Simulation summary

When a single gas-phase pair of neutral Sr and Ru atoms (lowest electronic state found, relative to the separate atoms) is calculated with scalar-relativistic LDA (remark: not checked against measurements), the pair potential V(r) at r = 1.4 Å is 22.98 eV, the pair potential V(r) at r = 1.5 Å is 12.24 eV, the pair potential V(r) at r = 1.6 Å is 5.592 eV, the pair potential V(r) at r = 1.8 Å is -0.599 eV, the pair potential V(r) at r = 2 Å is -2.288 eV and the pair potential V(r) at r = 2.2 Å is -2.684 eV.
When a free-standing (100)-oriented anatase TiO2 film (I41/amd, 8 cation layers thick) (2×1 cell, with 4 HCl taken up on each face per 72 Å² cell) is calculated with one-shot HSE06 on r2SCAN+rVV10 orbitals and geometries (remark: not checked against measurements), the specific surface energy (mean of both faces, relative to the crystal and free HCl at 0 K) is -0.17 J m-2 and the average adsorption energy E_ads per HCl molecule, referenced to the clean slab (negative if favourable) is -0.968 eV.